Calculated properties

amorphous Ta79Sr21 oxide; r2SCAN with HSE06's shift (remark: a learned potential made the glass); calculated Tauc optical gap: 4.73 eV; real part of the refractive index at 633 nm: 2.018
59HfO$_2$·41TiO$_2$ glass; r2SCAN with HSE06's shift (remark: a learned potential made the glass); calculated Tauc optical gap: 4.18 eV; real part of the refractive index at 633 nm: 2.213
Ge$_{32}$Te$_{68}$ glass; r2SCAN with HSE06's shift (remark: a learned potential made the glass; this method failed a lab check: Tauc gap, between like materials); calculated Tauc optical gap: 0.479 eV
85.1SiO$_2$·14.9Na$_2$O glass; r2SCAN with HSE06's shift (remark: a learned potential made the glass); calculated Tauc optical gap: 6.30 eV; real part of the refractive index at 633 nm: 1.482
67.5SiO$_2$·26.5Al$_2$O$_3$·6B$_2$O$_3$ glass; r2SCAN with HSE06's shift (remark: a learned potential made the glass); calculated Tauc optical gap: 6.52 eV; real part of the refractive index at 633 nm: 1.531
amorphous Sn38In30Zn25W7 oxide; r2SCAN with HSE06's shift (remark: a learned potential made the glass); calculated Tauc optical gap: 2.57 eV; real part of the refractive index at 633 nm: 2.079
amorphous Sb13Ge11Se76; r2SCAN with HSE06's shift (remark: a learned potential made the glass; this method failed a lab check: Tauc gap, between like materials); calculated Tauc optical gap: 1.47 eV
Al$_{0.56}$La$_{0.3}$Hf$_{0.14}$O$_{1.283}$N$_{0.192}$ glass; r2SCAN with HSE06's shift (remark: a learned potential made the glass); calculated Tauc optical gap: 4.77 eV; real part of the refractive index at 633 nm: 1.933
amorphous Ta58Pb31Al11 oxide; r2SCAN with HSE06's shift (remark: a learned potential made the glass); calculated Tauc optical gap: 4.42 eV; real part of the refractive index at 633 nm: 2.085
63.9Ta$_2$O$_5$·36.1TiO$_2$ glass; r2SCAN with HSE06's shift (remark: a learned potential made the glass); calculated Tauc optical gap: 4.32 eV; real part of the refractive index at 633 nm: 2.146
19.8La$_2$O$_3$·33.5SiO$_2$·25.1HfO$_2$·21.6SrO glass; r2SCAN with HSE06's shift (remark: a learned potential made the glass); calculated Tauc optical gap: 5.67 eV; real part of the refractive index at 633 nm: 1.867
33.3Al$_2$O$_3$·66.7SrO glass; r2SCAN with HSE06's shift (remark: a learned potential made the glass); calculated Tauc optical gap: 4.79 eV; real part of the refractive index at 633 nm: 1.712
70HfO$_2$·19SrO·11ZrO$_2$ glass; r2SCAN with HSE06's shift (remark: a learned potential made the glass); calculated Tauc optical gap: 5.52 eV; real part of the refractive index at 633 nm: 2.012
71.1SiO$_2$·12.7B$_2$O$_3$·7.8P$_2$O$_5$·8.4GeO$_2$ glass; r2SCAN with HSE06's shift (remark: a learned potential made the glass); calculated Tauc optical gap: 6.71 eV; real part of the refractive index at 633 nm: 1.492
37.9Ta$_2$O$_5$·62.1BaO glass; r2SCAN with HSE06's shift (remark: a learned potential made the glass); calculated Tauc optical gap: 5.24 eV; real part of the refractive index at 633 nm: 1.910
39.9Ta$_2$O$_5$·60.1HfO$_2$ glass; r2SCAN with HSE06's shift (remark: a learned potential made the glass); calculated Tauc optical gap: 4.78 eV; real part of the refractive index at 633 nm: 2.075
Si$_{0.65}$B$_{0.35}$O$_{0.482}$N$_{0.895}$ glass; r2SCAN with HSE06's shift (remark: a learned potential made the glass); calculated Tauc optical gap: 4.52 eV; real part of the refractive index at 633 nm: 1.815
78.8TiO$_2$·21.2Ta$_2$O$_5$ glass; r2SCAN with HSE06's shift (remark: a learned potential made the glass); calculated Tauc optical gap: 4.10 eV; real part of the refractive index at 633 nm: 2.298
In$_{20}$Ge$_{20}$Te$_{60}$ glass; r2SCAN with HSE06's shift (remark: a learned potential made the glass; this method failed a lab check: Tauc gap, between like materials); calculated Tauc optical gap: 0.630 eV
amorphous Ge31Se48Te21; r2SCAN with HSE06's shift (remark: a learned potential made the glass; this method failed a lab check: Tauc gap, between like materials); calculated Tauc optical gap: 1.12 eV
62.1HfO$_2$·24.2Al$_2$O$_3$·13.7SiO$_2$ glass; r2SCAN with HSE06's shift (remark: a learned potential made the glass); calculated Tauc optical gap: 5.77 eV; real part of the refractive index at 633 nm: 1.879
amorphous Ti48Nb36Ta16 oxide; r2SCAN with HSE06's shift (remark: a learned potential made the glass); calculated Tauc optical gap: 4.12 eV; real part of the refractive index at 633 nm: 2.264
23.1Al$_2$O$_3$·39.5HfO$_2$·12.9La$_2$O$_3$·24.5MgO glass; r2SCAN with HSE06's shift (remark: a learned potential made the glass); calculated Tauc optical gap: 5.71 eV; real part of the refractive index at 633 nm: 1.900
60In$_2$O$_3$·40Al$_2$O$_3$ glass; r2SCAN with HSE06's shift (remark: a learned potential made the glass); calculated Tauc optical gap: 2.81 eV; real part of the refractive index at 633 nm: 1.933
Ge$_{40}$As$_6$Se$_{54}$ glass; r2SCAN with HSE06's shift (remark: a learned potential made the glass; this method failed a lab check: Tauc gap, between like materials); calculated Tauc optical gap: 1.13 eV
71HfO$_2$·19.7MgO·9.3Al$_2$O$_3$ glass; r2SCAN with HSE06's shift (remark: a learned potential made the glass); calculated Tauc optical gap: 5.55 eV; real part of the refractive index at 633 nm: 1.982
Zr$_{0.67}$Al$_{0.33}$O$_{0.752}$N$_{0.722}$ glass; r2SCAN with HSE06's shift (remark: a learned potential made the glass); calculated Tauc optical gap: 3.30 eV; real part of the refractive index at 633 nm: 2.407
70ZrO$_2$·30SrO glass; r2SCAN with HSE06's shift (remark: a learned potential made the glass); calculated Tauc optical gap: 5.24 eV; real part of the refractive index at 633 nm: 2.040
Ge$_{48}$Te$_{14}$Se$_{38}$ glass; r2SCAN with HSE06's shift (remark: a learned potential made the glass; this method failed a lab check: Tauc gap, between like materials); calculated Tauc optical gap: 0.847 eV
66.7SiO$_2$·19B$_2$O$_3$·14.3TiO$_2$ glass; r2SCAN with HSE06's shift (remark: a learned potential made the glass); calculated Tauc optical gap: 5.38 eV; real part of the refractive index at 633 nm: 1.528
Hf$_{0.58}$Al$_{0.42}$O$_{0.99}$N$_{0.533}$ glass; r2SCAN with HSE06's shift (remark: a learned potential made the glass); calculated Tauc optical gap: 3.84 eV; real part of the refractive index at 633 nm: 2.181
amorphous La57Ti27Hf11Ta5 oxide; r2SCAN with HSE06's shift (remark: a learned potential made the glass); calculated Tauc optical gap: 4.63 eV; real part of the refractive index at 633 nm: 2.113